Compound & Symmetry & Case & Theory & Density of states within about 0.4 eV of the Fermi energy [states/eV per atom] \\
\hline
LaRhAgGa2 & Cmme & Cu substituting for Ag, 1 in 6 & DFT-r2SCAN & 0.493 \\